Computed values

clean W(110), bis(cyclopentadienyl)dihydridomolybdenum adsorbed on a full inhibitor layer of aniline (bound by aniline → C6H6N* + ½ H2; 2.7 per nm²), less one molecule per cell,, 1.48 nm² surface unit cell, gas-phase pressure of 10 Pa by transition-state theory on r2SCAN+rVV10 (remark: not checked against measurements; with estimated vibrations) → log10(θ) at adsorption-desorption equilibrium for the intact molecule, 250 °C, reactions ignored 0.0
clean Cu(111), trihydrido(trimethylamine)aluminium adsorbed on a full inhibitor layer of aniline (bound by aniline → C6H6N* + ½ H2; 5.4 per nm²), 1.48 nm² surface unit cell, gas-phase pressure of 10 Pa by transition-state theory on optB88-vdW//r2SCAN+rVV10 (remark: not checked against measurements; with estimated vibrations) → log10(θ) at adsorption-desorption equilibrium for the intact molecule, 250 °C, reactions ignored -8.9
a-HfO$_{2}$ with a surface OH coverage of 6.7 per nm², HfCl4 adsorbed on a full inhibitor layer of pinacolborane (bound by HBpin + H* → BC6H12O2* + H2; 3.3 per nm²), 1.19 nm² surface unit cell, gas-phase pressure of 10 Pa by transition-state theory on rev-vdW-DF2//r2SCAN+rVV10 (remark: not checked against measurements; one patch of a glass that a learned potential made; with estimated vibrations) → log10(θ) at adsorption-desorption equilibrium for the intact molecule, 250 °C, reactions ignored -9.7
amorphous Si3N4 with 4.3 NH2 and 4.3 NH per nm², bis(1-dimethylamino-2-propoxo)copper adsorbed, 2.33 nm² cell, gas at 10 Pa by transition-state theory on r2SCAN+rVV10 (remark: not checked against measurements; one patch of a glass that a learned potential made; the slab has a lower form) → log10(θ) at adsorption-desorption equilibrium for the intact molecule, 250 °C, reactions ignored -2.7
pristine (100) surface of TiN, bis(N,N'-diisopropylacetamidinato)manganese adsorbed on a full inhibitor layer of aniline (bound by aniline → C6H6N* + ½ H2; 4.5 per nm²), less one molecule per cell,, 1.78 nm² surface unit cell, gas-phase pressure of 10 Pa by transition-state theory on optB88-vdW//r2SCAN+rVV10 (remark: not checked against measurements; with estimated vibrations) → log10(θ) at adsorption-desorption equilibrium for the intact molecule, 250 °C, reactions ignored -6.3
clean Ru(0001), dicarbonyl(cyclopentadienyl)cobalt adsorbed on a full inhibitor layer of acetic acid (bound by AcOH → C2H3O2* + ½ H2; 7.6 per nm²), 1.57 nm² surface unit cell, gas-phase pressure of 10 Pa by transition-state theory on r2SCAN+rVV10 (remark: not checked against measurements; with estimated vibrations) → log10(θ) at adsorption-desorption equilibrium for the intact molecule, 250 °C, reactions ignored -9.5
a-SiO$_{2}$ with a surface OH coverage of 4.1 per nm², bis(ethylcyclopentadienyl)ruthenium adsorbed on a full inhibitor layer of octylphosphonic acid (bound by OctPO3H2 + OH* → PC8H18O3* + H2O; 4.1 per nm²), 1.45 nm² surface unit cell, gas-phase pressure of 10 Pa by transition-state theory on HSE06-D3(BJ)//r2SCAN+rVV10 (remark: not checked against measurements; one patch of a glass that a learned potential made; the slab has a lower form; with estimated vibrations) → log10(θ) at adsorption-desorption equilibrium for the intact molecule, 250 °C, reactions ignored -9.0
a-Al$_{2}$O$_{3}$ with a surface OH coverage of 7.2 per nm², bis(acetylacetonato)dicarbonylruthenium adsorbed, 2.22 nm² surface unit cell, gas-phase pressure of 10 Pa by transition-state theory on ωB97M-V//r2SCAN+rVV10 (remark: not checked against measurements; one patch of a glass that a learned potential made; the slab has a lower form) → log10(θ) at adsorption-desorption equilibrium for the intact molecule, 250 °C, reactions ignored -3.0
NH$_{2}$/H-terminated Si(100)-(2×1) (one of each per dimer, all NH$_{2}$ on the same side of the dimer row), bis(cyclopentadienyl)ruthenium adsorbed, 1.18 nm² surface unit cell, gas-phase pressure of 10 Pa by transition-state theory on ωB97M-V//r2SCAN+rVV10 (remark: not checked against measurements) → log10(θ) at adsorption-desorption equilibrium for the intact molecule, 250 °C, reactions ignored -6.2